1. RuIr3Ni4Ge4 (space group P3m1): PET-OMat-S (machine-learned potential) lowest zone-center optical phonon frequency (negative if imaginary) 36.10 1/cm
2. Pd2Co9Fe (space group P3m1, no. 156): PET-OMat-S (machine-learned potential) lowest zone-center optical phonon frequency (negative if imaginary) 35.10 1/cm
3. InZr2Se4 (space group P2/m, no. 10): MACE-MPA-0 (machine-learned potential) lowest zone-center optical phonon frequency (negative if imaginary) 31.23 1/cm
4. BiAuCa (space group P4/nmm, no. 129): PET-OMat-S (machine-learned potential) lowest zone-center optical phonon frequency (negative if imaginary) 28.85 1/cm